How well do first-principles methods describe LuInO3 (P63cm)?

Density: measured: 8.3 g/cm³ | calculated: r2SCAN+rVV10 8.36 g/cm³; PBE0 8.27 g/cm³; HSE 8.27 g/cm³; r2SCANh 8.34 g/cm³; r²SCAN 8.29 g/cm³